Calculated properties

| Formula | Space group | System | Method | Remark | Result |
|---|---|---|---|---|---|
| CdZnSe2 | R3m | - | MACE-MPA-0 (machine-learned potential) | - | volume 26.9 Å³/atom |
| NiFe | I41/amd | (110) surface, 9.9 Å film | HSE12s | doubtful: it includes the strain energy of another functional's geometry | surface energy 1.32 J/m2 |
| Mo2Ir3Rh3 | P-6m2 | neutral N interstitial, 24-atom cell | DFT-HSE06 | - | density of states within about 0.4 eV of the Fermi level 0.559 states/eV per atom |
| Ga4Al4ON7 | R3m | middle pair | SCAN+rVV10 | doubtful: it includes the strain energy of another functional's geometry | interaction energy of the pair (negative for attraction) 0.340 eV |
| zinc telluride (ZnTe) | P6422 | zinc-site rhodium, sublattice concentration 1/12 | r2SCAN+rVV10 | - | net spin moment of the cell 1 μB; largest spin moment on one atom 0.652 μB |
| ZrCuSi | Pnma | (001) surface, 10.8 Å film | DFT-PBEsol | - | work function 3.49 eV |
| ScHCl | R-3m | neutral Cl interstitial, 24-atom cell | r2SCAN+D3(BJ) | - | largest shift of a host atom 0.171 Å |
| Y4IrSi7 | Cmcm | far configuration | DFT-HSE06 | doubtful: it includes the strain energy of another functional's geometry | interaction energy of the pair (negative for attraction) 0.877 eV |
| InAl2Sb3 | Imm2 | - | TPSS | doubtful: it includes the strain energy of another functional's geometry | energy of formation -0.11 eV/atom |
| Ru2IrCuAl2 | P4/mmm | (101)-oriented surface, t_film = 8.4 Å | DFT (LDA) | - | work function 4.56 eV |
| Pd8SbSe2 | C2/m | (110)-oriented surface, t_film = 7.7 Å | DFT (LDA) | - | computed band gap 0.00 eV |
| Ba4PbSeI2 | P2/m | iodine-site sulfur (site 1 of 2), sublattice concentration 1/8 | MACE-MPA-0 (machine-learned potential) | - | substitution energy -0.18 eV |